Computed values

Crystal, System, Method, Remark, Calculated mean energy of the Sb s level in the gap (above the valence band edge) [eV], Calculated bottom of the Sb s level in the gap (above the valence band edge) [eV], Calculated top of the Sb s level in the gap (above the valence band edge) [eV], Filling of the Sb s level in the gap [%], Share on Sb of the Sb s level in the gap [%]
InGaZnO4 (R3m) with Sb on 25% of the Zn sites (3.1×10²¹ cm⁻³), "crystal with Ga and Zn in separate layers, periodic array of neutral dopants, at the undoped r2SCAN lattice, site symmetry 1, no spin-orbit coupling", TASK on r2SCAN geometries, "not checked against measurements; the host is distorted throughout the cell; another form is close in energy, and other methods may prefer it; its carriers are neither clearly free nor bound; the valence band edge is ill-defined", 0.940, 0.72, 1.10, 100, 28